Computed values

formula & symmetry & functional & result \\
\hline
rhombohedral BiAlO3 & - & r²SCAN & r2SCAN electronic dielectric constant 5.43 \\
Li6AlSb3 & #44 & HSE & theoretical minimum direct band gap 1.04 eV \\
K2CrReO6 & Fm-3m & r²SCAN & ΔEf -2.1 eV per atom \\
YPd2Cu3 & #44 & r²SCAN & density 8.72 g/cm3; energy above the convex hull of competing phases 50 meV per atom; cohesive energy Ec 4.42 eV per atom; D(EF) 0.26 per eV per atom \\
Be3Fe2Zr3O12 & #230 & r²SCAN+U & magnetization M 0.0 μB per atom \\
Pb2Cl3F & P42/mcm & HSE & cell volume per atom 26 Å3/atom \\
NaDyPt4 & #216 & GGA-PBE & cell volume per atom 18 Å3/atom \\
Bi2NiFeO6 & #7 & r²SCAN+U & magnetization M 0.0 μB per atom \\
Bi2TeS2 & Immm & HSE & theoretical minimum direct band gap 1.32 eV \\
Mn3Ru3BAs2 & P-62m & r²SCAN & maximum on-site magnetic moment 3.29 Bohr magnetons; saturation magnetization 0.00 T; absolute DOS spin polarization at EF 0.0 %; ferromagnetic stabilization energy relative to the lowest competing magnetic order -10 meV per magnetic atom \\
potassium calcium bromide & #221 & G0W0 with the Bethe-Salpeter equation (from r²SCAN) & lowest zero-momentum exciton energy EX (G0W0/BSE) 6.36 eV; theoretical exciton binding energy Eb accounted for in the optical band gap 0.68 eV \\
Fe2MoGa & Fm-3m & r²SCAN & ΔEf 0.0 eV per atom \\